r2SCAN+D3(BJ) run on Ti2NbSn (Fm-3m) finished: average DOS within approximately ±0.4 eV of the Fermi level = 0.708 states/eV per atom
GGA-PBEsol run on ordered In0.25Al0.75P0.75As0.25 (C2), neutral P antisite on the As site, 48-atom cell, from the pure elements finished: formation energy = -0.3 eV